Calculated properties

Ti2Mn2CSi2 in I4/mmm, No. 139; PET-OMat-S (machine-learned potential); lowest optical phonon frequency at Γ (imaginary shown as negative): 120.7 cm^-1
InCuSbO4 in Imma, No. 74; PBEsol; lowest optical phonon frequency at Γ (imaginary shown as negative): -428.1 cm^-1